Computed values

compound & space group & case & theory & remark & result \\
\hline
CrIn₂Se₄ & Imma, orthorhombic & neutral In-on-Cr antisite defect (In_Cr), 28-atom cell, from the pure elements & PET-OMat-S (machine-learned potential) & - & formation energy 0.1 eV \\
InAl3As2Sb2 & R3m & neutral Sb vacancy (site 2 of 2), 32-atom cell, from the pure elements & GGA-PBEsol & - & formation energy 3.3 eV \\
Co₄B₆O₁₃ & I-43m, cubic & Fe incorporated on the Co sublattice (Fe_Co), 1 in 8 & r2SCAN+rVV10 & not the ground state & net spin magnetisation per cell 25 μ_B; maximum site-projected spin moment 3.486 μ_B \\
NbPd₂ & Immm, orthorhombic & Mn incorporated on the Pd sublattice (Mn_Pd), 10% Mn & GGA-PBEsol & - & lattice parameter along the a axis 2.777 Å; cell length b 3.929 Å; c 8.357 Å; doped-site bond distance d_avg, averaged over the 12 nearest neighbours 2.764 Å; volumetric strain based on volume per atom -0.403 % \\
HfZr3S4Se4 & P1 & Sb substituting for S (site 2 of 4), 1 in 8 & r2SCAN+D3(BJ) & - & lattice parameter along the a axis 3.731 Å; cell length b 6.403 Å; c 12.84 Å; doped-site bond distance d_avg, averaged over the 3 nearest neighbours 2.951 Å; volumetric strain based on volume per atom 1.262 % \\
Bi₃Se₃O & P6₃/m, hexagonal & (0001) surface plane, 9.0 Å film & SevenNet-0 (machine-learned potential) & - & specific surface energy 0.1 J m⁻² \\
Ag₃CuIn₄Te₈ & P-4, tetragonal & Bi incorporated on the Te sublattice (Bi_Te) (next to 1 Ag, 1 Cu and 2 In), 1 in 16 & r²SCAN & - & energy of substitution 1.4 eV \\
LaZn₄ & Cmcm, orthorhombic & (100) surface plane, 9.4 Å film & r²SCAN & - & specific surface energy 1.1 J m⁻² \\
V2Mo3Cr4 & P-3m1 & (10-10) surface, 7.3 Å film & GGA-PBEsol & - & work function 4.2 eV \\
wurtzite MgSe & P63mc & Si substituting for Se, 1 in 36 & r2SCAN0 & - & net spin magnetisation per cell 2 μ_B; maximum site-projected spin moment 0.437 μ_B \\
Hf₃Zr₂S₅Se₅ & Cm, monoclinic & atomically thin sheet, 1 layer & TASK & - & valence band maximum below the vacuum level 6.2 eV \\
Sc₃InAl₂N₆ & C2/m, monoclinic & neutral vacant N site (Va_N) (next to 3 Al and 3 Sc), 36-atom cell & r²SCAN & - & calculated width of the largest electronic gap close to EF 0.833 eV; calculated ε(lowest unoccupied) − ε(highest occupied) 0.000 eV \\
Hf₃Ge₃N₈ & C2, monoclinic & Al incorporated on the Ge sublattice (Al_Ge) (site 1 of 2), 1 in 6 & BEEF-vdW & doubtful: it includes the strain energy of another functional's geometry & energy of substitution -1.5 eV \\
Sr₂BiF₂ & - & slab model of the (101) surface, about 8 Å thick (on the ordered crystal's own axes), with N for the outermost F & GGA-PBEsol & - & nearest-neighbor distance averaged over all atoms 2.448 Å; thickness between the outermost atoms 6.562 Å; nearest-neighbor distance between a substituted site and the rest of the film 2.295 Å \\
IrGaAl₄ & I4₁/amd, tetragonal & (010) surface plane, 4.2 Å film & HSE06 & doubtful: it includes the strain energy of another functional's geometry & specific surface energy 1.4 J m⁻² \\
TiRh2Sn & I4/mmm & W substituting for Ti, 1 in 8 & r²SCAN & - & lattice parameter along the a axis 4.107 Å; c 7.369 Å; doped-site bond distance d_avg, averaged over the 12 nearest neighbours 2.802 Å; volumetric strain based on volume per atom 0.141 % \\
C & R-3m, rhombohedral & substitutional P atom (P_C) (site 1 of 2), 1 in 64 & optB88-vdW & doubtful: the moment doesn't fit the electron count, so bands are partly filled on this k-mesh & net spin magnetisation per cell 0.588 μ_B; maximum site-projected spin moment 0.120 μ_B \\
Li4CuNCl2 & Immm & (010) surface, 14.7 Å film & HSE06 & - & E_vac − E_CBM 1.4 eV \\
Sr₆As₂PAt₃ & C2/m, monoclinic & - & HSE06 & - & calculated electronic band gap 2.2 eV \\
rock-salt PbTe & - & Re incorporated on the Pb sublattice (Re_Pb), 12.5% Re & LDA & doubtful: the moment doesn't fit the electron count, so bands are partly filled on this k-mesh & net spin magnetisation per cell 0.639 μ_B; maximum site-projected spin moment 0.405 μ_B \\
Ca₂MgS₃ & Immm, orthorhombic & (100) surface plane, 11.6 Å film & HSE06 & - & nearest-neighbor distance averaged over all atoms 2.604 Å; height difference between the highest and lowest nuclei in the film 9.908 Å; shortest nearest-neighbor distance 2.406 Å \\
La₃BiSe₂ & P-3m1, trigonal & I incorporated on the Se sublattice (I_Se), 1 in 8 & HSE03 & - & mean density of states in a window of roughly ±0.4 eV centred on EF 0.417 states/eV per atom \\
CuCdAlS₃ & Cm, monoclinic & neutral vacant Cd site (Va_Cd), 36-atom cell & HSE06 & - & calculated width of the largest electronic gap close to EF 2.046 eV; calculated ε(lowest unoccupied) − ε(highest occupied) 0.000 eV \\
Y₆Se₂S₃ & P-1, triclinic & - & HSE06 & - & mean density of states in a window of roughly ±0.4 eV centred on EF 0.491 states/eV per atom \\